Calculated properties

Ge4 N8 Si1 Sn1 in I-4, Al substituting for Ge (Al_Ge), sublattice concentration 1/8; SevenNet-l3i5 (machine-learned potential); ΔE_sub -1.42 eV
Pt3 S4 Se4 V1 in Pm, two-dimensional (2D) nanosheet, thickness of 2 layers; r2SCAN+D3(BJ); cleaving energy 0.50 J/m2
Ba1 S3 Te1 in Pnma, (001) facet, t_film = 22.0 Å; HISS; calculated minimum vertical band gap 3.258 eV
stannite-type CZTSe, Mn substituting for Cu (Mn_Cu), sublattice concentration 1/8; PBEsol+DMFT; largest long-lived d-shell local moment in the paramagnetic state 4.782 Bohr magnetons; highest instantaneous on-site magnetic moment of the d electrons 4.806 Bohr magnetons